Calculated properties

compound, space group, theory, remark, result
ZrHf₃Si₃Ge, #6, HSE06, -, theoretical electronic band gap 0.00 eV
CsKNaYCl6, F-43m, PBEsol, doubtful; without LO-TO splitting, highest-frequency Γ mode without LO–TO splitting 291 cm^-1